First-principles data

GGA-PBEsol gives an In atom occupying an Al lattice site (In_{Al}) in khatyrkite (CuAl2) (remark: not checked against measurements) an algebraically smallest eigenvalue of P_ij, the elastic dipole tensor (positive if the crystal expands) of 4.4 eV, a middle principal value of the elastic dipole tensor P_ij (positive = expands the crystal) of 4.8 eV and a largest eigenvalue of the defect force-dipole tensor (positive when the defect expands the lattice) of 5.6 eV.
HSE gives a Si atom occupying a Hf lattice site (Si_{Hf}) in o-HfO2 [Pca2_1] (lowest formation energy configuration for each q) (remark: the supercell may bias an open shell's anisotropy; not checked against measurements) a lowest eigenvalue of the elastic dipole tensor in charge state +1, with the Fermi level at the VBM (positive for lattice expansion) of -11.9 eV, a second-largest principal value of the elastic dipole tensor P_ij at q = +1 with the Fermi level at the valence band edge (positive sign for expansion) of -2.4 eV and a maximum eigenvalue of the elastic dipole tensor P_ij for q = +1 and E_F = E_VBM (positive = expansive) of 5.0 eV.
HSE gives O at an interstitial site neighboring O at an interstitial site (O_{i}–O_{i}) in β-Si3N4 (lowest formation energy configuration for each q) (remark: not checked against measurements) a minimum principal component of the elastic dipole tensor for q = 0 (positive = expansive) of 12.6 eV, an intermediate principal elastic dipole component, charge 0 (sign convention: positive = expansive) of 21.4 eV and a P_1 in the 0 charge state (elastic dipole principal values ordered P_1 ≥ P_2 ≥ P_3, positive for dilatation of the crystal) of 27.6 eV.
r²SCAN predicts that N on P's site next to O on P's site in zinc-blende GaP [F-43m] (in its lowest form at each charge) (remark: not checked against measurements) has a lowest eigenvalue of the elastic dipole tensor in charge state -1, with the Fermi level at the VBM (positive for lattice expansion) of -26.7 eV, a second-largest principal value of the elastic dipole tensor P_ij at q = -1 with the Fermi level at the valence band edge (positive sign for expansion) of -21.8 eV and a maximum eigenvalue of the elastic dipole tensor P_ij for q = -1 and E_F = E_VBM (positive = expansive) of -9.4 eV.
HSE predicts that a B atom occupying a Mg lattice site (B_{Mg}) in MgO (lowest formation energy configuration for each q) (remark: not checked against measurements) has a lowest eigenvalue of the elastic dipole tensor in charge state +1, with the Fermi level at the VBM (positive for lattice expansion) of 1.5 eV, a second-largest principal value of the elastic dipole tensor P_ij at q = +1 with the Fermi level at the valence band edge (positive sign for expansion) of 1.5 eV and a maximum eigenvalue of the elastic dipole tensor P_ij for q = +1 and E_F = E_VBM (positive = expansive) of 7.8 eV.
r²SCAN predicts that Hf on Zr's site next to a vacancy of Zr in monoclinic ZrO2 [P21/c] (in the lowest form on its migration path) (remark: a rival form or path lies close; not checked against measurements) has a lowest eigenvalue of the elastic dipole tensor in charge state -4, with the Fermi level at the VBM (positive for lattice expansion) of 1.2 eV, a second-largest principal value of the elastic dipole tensor P_ij at q = -4 with the Fermi level at the valence band edge (positive sign for expansion) of 6.7 eV and a maximum eigenvalue of the elastic dipole tensor P_ij for q = -4 and E_F = E_VBM (positive = expansive) of 20.2 eV.
DD-r²SCAN predicts that a Ge atom occupying a Hf lattice site (Ge_{Hf}) in HfSiO4 [I4_1/amd] (lowest formation energy configuration for each q) (remark: not checked against measurements) has a lowest eigenvalue of the elastic dipole tensor in charge state -2, with the Fermi level at the VBM (positive for lattice expansion) of 16.5 eV, a second-largest principal value of the elastic dipole tensor P_ij at q = -2 with the Fermi level at the valence band edge (positive sign for expansion) of 16.5 eV and a maximum eigenvalue of the elastic dipole tensor P_ij for q = -2 and E_F = E_VBM (positive = expansive) of 20.1 eV.
r²SCAN gives F at an interstitial site (F_{i}) in Si (lowest formation energy configuration for each q) a lowest eigenvalue of the elastic dipole tensor in charge state +1, with the Fermi level at the VBM (positive for lattice expansion) of 4.0 eV, a second-largest principal value of the elastic dipole tensor P_ij at q = +1 with the Fermi level at the valence band edge (positive sign for expansion) of 4.0 eV and a maximum eigenvalue of the elastic dipole tensor P_ij for q = +1 and E_F = E_VBM (positive = expansive) of 16.6 eV.
r²SCAN gives a F atom occupying an O lattice site neighboring a C atom occupying a Si lattice site (F_{O}–C_{Si}) in α-quartz SiO2 [P3_221] (lowest formation energy configuration for each q) (remark: depends on the cell's size; not checked against measurements) a lowest eigenvalue of the elastic dipole tensor in charge state -1, with the Fermi level at the VBM (positive for lattice expansion) of -16.4 eV, a second-largest principal value of the elastic dipole tensor P_ij at q = -1 with the Fermi level at the valence band edge (positive sign for expansion) of -5.9 eV and a maximum eigenvalue of the elastic dipole tensor P_ij for q = -1 and E_F = E_VBM (positive = expansive) of 1.6 eV.
GGA-PBEsol gives F at an interstitial site (F_{i}) in cubic Y2O3 [Ia-3] (at the global minimum of its migration energy profile) (remark: a rival form or path lies close; not checked against measurements) a lowest eigenvalue of the elastic dipole tensor in charge state -1, with the Fermi level at the VBM (positive for lattice expansion) of 3.9 eV, a second-largest principal value of the elastic dipole tensor P_ij at q = -1 with the Fermi level at the valence band edge (positive sign for expansion) of 6.0 eV and a maximum eigenvalue of the elastic dipole tensor P_ij for q = -1 and E_F = E_VBM (positive = expansive) of 6.0 eV.
DD-r²SCAN predicts that H at an interstitial site neighboring a N atom occupying a C lattice site (H_{i}–N_{C}) in 3C-SiC (lowest formation energy configuration for each q) (remark: not checked against measurements) has a minimum principal component of the elastic dipole tensor for q = 0 (positive = expansive) of -2.6 eV, an intermediate principal elastic dipole component, charge 0 (sign convention: positive = expansive) of -0.4 eV and a P_1 in the 0 charge state (elastic dipole principal values ordered P_1 ≥ P_2 ≥ P_3, positive for dilatation of the crystal) of 0.6 eV.
r²SCAN predicts that an Ag-vacancy complex (V_{Nb}–Ag_{Nb}) in Nb (at the global minimum of its migration energy profile) (remark: a rival form or path lies close; the same calculation in PBEsol missed its lab check) has an algebraically smallest eigenvalue of P_ij, the elastic dipole tensor (positive if the crystal expands) of -10.1 eV, a middle principal value of the elastic dipole tensor P_ij (positive = expands the crystal) of -10.1 eV and a largest eigenvalue of the defect force-dipole tensor (positive when the defect expands the lattice) of -7.7 eV.
DD-r²SCAN gives a Zn monovacancy neighboring a W atom occupying an In lattice site (V_{Zn}–W_{In}) in InGaZnO4 [P2/m] (cation-ordered cell, minimum-energy defect configuration for every charge state) (remark: not checked against measurements) a lowest eigenvalue of the elastic dipole tensor in charge state +1, with the Fermi level at the VBM (positive for lattice expansion) of -9.6 eV, a second-largest principal value of the elastic dipole tensor P_ij at q = +1 with the Fermi level at the valence band edge (positive sign for expansion) of -2.6 eV and a maximum eigenvalue of the elastic dipole tensor P_ij for q = +1 and E_F = E_VBM (positive = expansive) of -1.1 eV.
r²SCAN predicts that Sn on Al's site next to a vacancy of Al in Al [Fm-3m] (in the lowest form on its migration path) (remark: the same calculation in PBEsol missed its lab check) has an algebraically smallest eigenvalue of P_ij, the elastic dipole tensor (positive if the crystal expands) of 1.9 eV, a middle principal value of the elastic dipole tensor P_ij (positive = expands the crystal) of 4.2 eV and a largest eigenvalue of the defect force-dipole tensor (positive when the defect expands the lattice) of 4.3 eV.
r²SCAN predicts that a Zn-vacancy complex (V_{W}–Zn_{W}) in W (at the global minimum of its migration energy profile) (remark: the same calculation in PBEsol missed its lab check) has an algebraically smallest eigenvalue of P_ij, the elastic dipole tensor (positive if the crystal expands) of -16.6 eV, a middle principal value of the elastic dipole tensor P_ij (positive = expands the crystal) of -13.0 eV and a largest eigenvalue of the defect force-dipole tensor (positive when the defect expands the lattice) of -13.0 eV.
GGA-PBEsol predicts that interstitial H in θ-Al2O3 [C2/m] (in the lowest form on its migration path) (remark: not checked against measurements) has a lowest eigenvalue of the elastic dipole tensor in charge state +1, with the Fermi level at the VBM (positive for lattice expansion) of -1.2 eV, a second-largest principal value of the elastic dipole tensor P_ij at q = +1 with the Fermi level at the valence band edge (positive sign for expansion) of 3.1 eV and a maximum eigenvalue of the elastic dipole tensor P_ij for q = +1 and E_F = E_VBM (positive = expansive) of 5.8 eV.
HSE gives a Li atom occupying a Ga lattice site neighboring a F atom occupying an O lattice site (Li_{Ga}–F_{O}) in monoclinic Ga2O3 (lowest formation energy configuration for each q) (remark: the supercell may bias an open shell's anisotropy; not checked against measurements) a lowest eigenvalue of the elastic dipole tensor in charge state +1, with the Fermi level at the VBM (positive for lattice expansion) of -1.6 eV, a second-largest principal value of the elastic dipole tensor P_ij at q = +1 with the Fermi level at the valence band edge (positive sign for expansion) of 3.4 eV and a maximum eigenvalue of the elastic dipole tensor P_ij for q = +1 and E_F = E_VBM (positive = expansive) of 7.0 eV.
HSE gives Na at an interstitial site (Na_{i}) in cubic Sc2O3 (at the global minimum of its migration energy profile) (remark: not checked against measurements) a lowest eigenvalue of the elastic dipole tensor in charge state +1, with the Fermi level at the VBM (positive for lattice expansion) of 8.2 eV, a second-largest principal value of the elastic dipole tensor P_ij at q = +1 with the Fermi level at the valence band edge (positive sign for expansion) of 8.2 eV and a maximum eigenvalue of the elastic dipole tensor P_ij for q = +1 and E_F = E_VBM (positive = expansive) of 8.5 eV.
HSE predicts that a Ti atom occupying an Al lattice site neighboring a C atom occupying a N lattice site (Ti_{Al}–C_{N}) in AlN (lowest formation energy configuration for each q) (remark: not checked against measurements) has a lowest eigenvalue of the elastic dipole tensor in charge state -1, with the Fermi level at the VBM (positive for lattice expansion) of 2.8 eV, a second-largest principal value of the elastic dipole tensor P_ij at q = -1 with the Fermi level at the valence band edge (positive sign for expansion) of 15.8 eV and a maximum eigenvalue of the elastic dipole tensor P_ij for q = -1 and E_F = E_VBM (positive = expansive) of 18.1 eV.
RPBE gives an Y atom occupying a Ti lattice site (Y_{Ti}) in C54 TiSi2 (remark: not checked against measurements) an algebraically smallest eigenvalue of P_ij, the elastic dipole tensor (positive if the crystal expands) of 11.1 eV, a middle principal value of the elastic dipole tensor P_ij (positive = expands the crystal) of 13.4 eV and a largest eigenvalue of the defect force-dipole tensor (positive when the defect expands the lattice) of 16.8 eV.
HSE predicts that B on Ga's site next to a vacancy of Ga in wurtzite GaN [P63mc] (in the lowest form on its migration path) (remark: a rival form or path lies close; not checked against measurements) has a lowest eigenvalue of the elastic dipole tensor in charge state -3, with the Fermi level at the VBM (positive for lattice expansion) of -14.8 eV, a second-largest principal value of the elastic dipole tensor P_ij at q = -3 with the Fermi level at the valence band edge (positive sign for expansion) of -8.2 eV and a maximum eigenvalue of the elastic dipole tensor P_ij for q = -3 and E_F = E_VBM (positive = expansive) of -7.4 eV.
HSEsol predicts that a Zn atom occupying a Si lattice site (Zn_{Si}) in sinoite (Si2N2O) (lowest formation energy configuration for each q) (remark: the supercell may bias an open shell's anisotropy; not checked against measurements) has a lowest eigenvalue of the elastic dipole tensor in charge state -1, with the Fermi level at the VBM (positive for lattice expansion) of 5.0 eV, a second-largest principal value of the elastic dipole tensor P_ij at q = -1 with the Fermi level at the valence band edge (positive sign for expansion) of 12.1 eV and a maximum eigenvalue of the elastic dipole tensor P_ij for q = -1 and E_F = E_VBM (positive = expansive) of 13.7 eV.
GGA-PBEsol gives interstitial F in C [Fd-3m] (in the lowest form on its migration path) (remark: the same calculation in r2SCAN missed its lab check) a lowest eigenvalue of the elastic dipole tensor in charge state +1, with the Fermi level at the VBM (positive for lattice expansion) of 9.2 eV, a second-largest principal value of the elastic dipole tensor P_ij at q = +1 with the Fermi level at the valence band edge (positive sign for expansion) of 11.6 eV and a maximum eigenvalue of the elastic dipole tensor P_ij for q = +1 and E_F = E_VBM (positive = expansive) of 66.1 eV.
HSE gives a Sn atom occupying an In lattice site (Sn_{In}) in bixbyite In2O3 (lowest formation energy configuration for each q) (remark: not checked against measurements) a lowest eigenvalue of the elastic dipole tensor in charge state +1, with the Fermi level at the VBM (positive for lattice expansion) of -2.8 eV, a second-largest principal value of the elastic dipole tensor P_ij at q = +1 with the Fermi level at the valence band edge (positive sign for expansion) of -2.8 eV and a maximum eigenvalue of the elastic dipole tensor P_ij for q = +1 and E_F = E_VBM (positive = expansive) of -0.7 eV.